First-principles data

[DFT (r2SCAN)] Ba2MgSn6 (P-3m1): enthalpy of formation = -0.47 eV atom⁻¹